DFT results

- In at the Σ13 (31-40)[0001] STGB in hcp Ru, substituting for Ru 0.6 Å from the boundary plane, one solute atom per 0.83 nm²: r²SCAN (remark: this method missed its lab check) E_seg relative to a substitutional site in bulk Ru (negative if bound) -0.47 eV